Hf₃MnIr₂(1 1 0) surface (#123), 9.2 Å thick film by DFT (r2SCAN) -> surface energy σ 1.74 J m⁻²
D03 Fe₃Ga, point defect Os(Fe) (next to 8 Fe), substituted fraction x = 1/24 by DFT (r2SCAN) -> length of lattice vector a 5.817 Å, average nearest-neighbor distance at the 8-coordinate dopant site 2.571 Å, lattice volume change on a per-atom basis 1.165 %
Ba₂Nb₅O₉ (#123), point defect Hf(Ba), substituted fraction x = 1/4 by r2SCAN+SOC -> average DOS within approximately ±0.4 eV of the Fermi level 0.253 states/eV per atom
NbSn₂Se₃S₃ (#8) by r2SCAN-L (remark: doubtful: it includes the strain energy of another functional's geometry) -> E_form -0.61 eV atom⁻¹
Zr4ZnO2 (P21/m), neutral Zr vacancy (3-fold site), 28-atom cell, from the pure elements by SG4 (remark: doubtful: it includes the strain energy of another functional's geometry) -> E_form 1.58 eV
RuNi₂Cu₂(101̄1) surface (#166), 4.4 Å thick film by DFT (r2SCAN) -> average distance from each atom to its closest neighbor 2.413 Å, film thickness t from the outermost nuclear positions 3.618 Å, shortest interatomic contact 2.406 Å
Ti₃MoSi₄ (#36), point defect Ge(Si) (site 3 of 3), dopant: Ge, 12.5% by DFT (r2SCAN) -> average DOS within approximately ±0.4 eV of the Fermi level 0.554 states/eV per atom
GaAlAsSb (#160) by HSE03 -> calculated lowest direct bandgap 0.312 eV, orientationally averaged effective hole mass (harmonic average) 0.143 mₑ
Pb₂Sn₆Se₇S (#8) by DFT (LDA) -> orientationally averaged effective hole mass (harmonic average) 0.131 mₑ
ordered Zr₀.₈Ti₀.₂C(1 1 0) surface (#139), 4.6 Å thick film by DFT (r2SCAN) -> E_vac − EF 3.09 eV
Au₃In₅Sb(0 1 0) surface (#44), 20.9 Å thick film by hybrid DFT (HSE06) -> E_vac − EF 4.11 eV
HfAuAl(101̄0) surface (#189), 5.8 Å thick film by hybrid DFT (HSE06) -> calculated VBM–CBM gap 0.00 eV
Bi₂YInO₆ (#7) by DFT (r2SCAN) -> mean nearest-neighbour (NN) distance of indium for a coordination number of 6 2.202 Å, mean nearest-neighbour (NN) distance of yttrium for a coordination number of 6 2.275 Å
Ti₅Rh₄Pt (#123) by HSEsol -> calculated VBM–CBM gap 0.00 eV
Co₂FeSi (#225), point defect Cd(Co), substituted fraction x = 1/16 by GAM -> average DOS within approximately ±0.4 eV of the Fermi level 0.726 states/eV per atom, spin polarization ratio near the Fermi energy -58.14 %, total spin magnetic moment of the cell 44.33 Bohr magnetons, largest atomic spin magnetic moment 2.972 Bohr magnetons
B₃NPAs(0 1 0) surface (#8), 5.9 Å thick film by PET-MAD-S 1.6 (machine-learned potential) -> surface energy σ 0.23 J m⁻²